Calculated properties

Q: What does r2SCAN+rVV10 give for a free-standing (011) slab of polar orthorhombic (Pca21) ZrO2 with 3 cation layers (c as the polar axis, unpassivated, surface polarity assigned as cleaved) (remark: not checked against measurements; the film left that phase as it relaxed, and what it became depends on the search)?
A: The CN_eff (cation layer 1 from the polarization's positive face) is 4.7, the CN_eff (cation layer 2 from the polarization's positive face) is 5.5 and the CN_eff (cation layer 3 from the polarization's positive face) is 4.9.

Q: What does r2SCAN+rVV10 give for a free-standing HfO2 slab (parent phase: monoclinic P21/c, orientation: (-101), cation layers: 12) (bare surfaces) (remark: not checked against measurements)?
A: The ECN of cation layer 1 from each surface, averaged over the two sides is 5.0, the ECN of cation layer 2 from each surface, averaged over the two sides is 6.8, the ECN of cation layer 3 from each surface, averaged over the two sides is 6.7, the ECN of cation layer 4 from each surface, averaged over the two sides is 6.8, the ECN of cation layer 5 from each surface, averaged over the two sides is 6.8 and the ECN of cation layer 6 from each surface, averaged over the two sides is 6.8.

Task: estimate the r2SCAN+rVV10 result for a free-standing Hf0.5Zr0.5O2 slab (parent phase: monoclinic P21/c, orientation: (-111), cation layers: 8) (Hf and Zr on alternating planes, each surface covered with 4 H2O per 44 Å² cell) (remark: not checked against measurements; some molecules are loosely bound and turn easily; sensitive to the arrangement of H).
Answer: effective coordination number (ECoN) of cation layer 1 from the higher-vacuum-level surface 6.7, effective coordination number (ECoN) of cation layer 2 from the higher-vacuum-level surface 6.8, effective coordination number (ECoN) of cation layer 3 from the higher-vacuum-level surface 6.7, effective coordination number (ECoN) of cation layer 4 from the higher-vacuum-level surface 6.7, effective coordination number (ECoN) of cation layer 5 from the higher-vacuum-level surface 6.7 and effective coordination number (ECoN) of cation layer 6 from the higher-vacuum-level surface 6.7